Simulation summary

Formula  Symmetry  Functional  Remark  Excess enthalpy over a mechanical mixture of Pm-3m ScFe and Pm-3m ScRu [meV/atom]
tetragonal RuFeSc₂  P4/mmm  HSE  doubtful: the cell and its end members may not have kept one structure  -97.86